DFT results

At the r²SCAN on HSE06 geometries level, the Pt_{Si} defect in alpha-quartz SiO2 (charge 0, spin 1, about C2 symmetry, nucleus: O with 1 Si at 1.63 Å and 1 Pt at 1.89 Å, 1.89 Å from the atom with the most spin, mean of 2 alike) (remark: in a test radical the isotropic part was over 25% off the all-electron value) shows a ¹⁷O Fermi contact term of -15.8 MHz and an anisotropic ¹⁷O hyperfine coupling constant b (A∥ = a + 2b) of -18.6 MHz. At the PBEsol on HSE06 geometries level, the N_{O}–H_{i} complex in m-HfO2 (charge -1, spin 1/2, on the O site with 3 Hf at a mean 2.08 Å, about C1 symmetry, nucleus: O with 4 Hf at 2.11 to 2.26 Å, 2.2 Å from the atom with the most spin) (remark: this charge is never the stable one) shows a ¹⁷O Fermi contact term of 0.70 MHz, an anisotropic ¹⁷O hyperfine coupling constant b (A∥ = a + 2b) of -4.77 MHz, an e²qQ/h for ¹⁷O of -0.32 MHz and an atomic spin population (Voronoi partitioning) of 0.066 electrons. According to DD-PBE0 on HSE06 geometries, the N_{O}–Va_{O} complex in sapphire (Al2O3) (charge +2, spin 1/2, about C1 symmetry, nucleus: O with 4 Al at 1.83 to 2.02 Å, 2.6 Å from the atom with the most spin) has a ¹⁷O Fermi contact term of -12.5 MHz, an anisotropic ¹⁷O hyperfine coupling constant b (A∥ = a + 2b) of -5.63 MHz, an e²qQ/h for ¹⁷O of 2.52 MHz and an atomic spin population (Voronoi partitioning) of 0.030 electrons.